Computed values

TaTi$_3$V$_6$Cu$_2$ (R3m) / r2SCAN+SOC (remark: doubtful: it includes the strain energy of another functional's geometry) / formation energy referenced to the R$\bar{3}$m phases of Ti$_2$V$_3$Cu and Ta$_2$V$_3$Cu: 3.640 meV atom⁻¹